First-principles data

Within G0W0@r2SCAN (with r2SCAN's spin-orbit coupling added), SrBi₂O₄ (space group C2/m, no. 12) is found to have a smallest direct bandgap in single-shot GW (G₀W₀) with spin–orbit effects of 4.12 eV and a lowest direct bandgap relative to the fundamental bandgap (one-shot GW with spin-orbit interaction) of 0.10 eV.

Within r2SCAN+rVV10, Ta2MoS6 (space group Cm) is found to have a compression modulus of 55 GPa.